| Crystal | Space group | System | Method | Remark | Result |
|---|---|---|---|---|---|
| InGaZnO$_4$ | P2/m | defect pair of the O vacancy and Al incorporated on the Zn sublattice, ordered-cation model, O site with local environment In×3, Zn×1, mean 2.12 Å, N↑ − N↓ equivalent to 0 μB at q = +3 and 1 μB at q = +2 | DFT (r2SCAN) | one charge is never the lowest (negative U); the pair isn't bound at some charges; from an extrapolated curve; such barriers missed their lab check, and real ones can be far lower | classical activation energy for electron capture at charge +3, from the CC diagram 0.04 eV; Marcus barrier height for electron trapping at the defect with charge +3 0.06 eV; Marcus barrier height for hole trapping at the defect with charge +2 0.17 eV |
| a-SiO$_2$ with a surface fluorine concentration of 4.1 at./nm² | - | etch step (*O)2SiF2 + CF3(g) → (*O)SiF2(CF3) + *O• (CF3• breaking the Si-O back bond, from the Si side), initial-state bond distances from one Si at the site: 1.56 and 1.58 Å to F, 1.60 and 1.61 Å to O, with the 1.61 Å bond breaking, surface cell of 1.45 nm² | transition-state theory on r2SCAN+rVV10 | this method missed its lab check on barriers; a lower path may exist; one patch of a glass that a learned potential made; one site of one small amorphous model; semilocal DFT tends to lower or remove radicals' barriers; the surface is metastable, as it has a lower form | log10(r/s⁻¹) for barrier crossing per vacant site from the gas at 1 Torr and 25 °C -41.5; log10(r/s⁻¹) for barrier crossing per vacant site from the gas at 1 Torr and 250 °C -23.0; log10(r/s⁻¹) for barrier crossing per vacant site from the gas at 1 Torr and 600 °C -12.9; log10 of the rate constant in s⁻¹ for passage from the adsorbed state through the TS at 25 °C -33.2; log10 of the rate constant in s⁻¹ for passage from the adsorbed state through the TS at 250 °C -13.8 |
| a-HfO$_2$ with an OH site density of 6.7 sites/nm² | - | reaction O-H* + HfCl4 → O-HfCl3* + HCl at a full inhibitor layer of acetylacetone (enol) (bound by Hacac + OH* → C5H7O2* + H2O; 3.3 per nm²), simulation cell cross-section 1.19 nm² | r2SCAN+rVV10 | one patch of a glass that a learned potential made | d(H–Cl) of the reacting pair at the TS 1.81 Å; d(Hf–O) of the reacting pair at the TS 2.05 Å; TS O–H distance (reacting, shortest of 3) 1.01 Å; maximum reacting O-H separation at the transition state among 3 2.82 Å; d(Hf–Cl) of the reacting pair at the TS 3.31 Å |
| the reaction NH2NH* → NHNH* + H* on Ru(10-15) | - | - | rev-vdW-DF2 | this method missed its lab check | activation barrier relative to the adsorbed reactant 0.80 eV |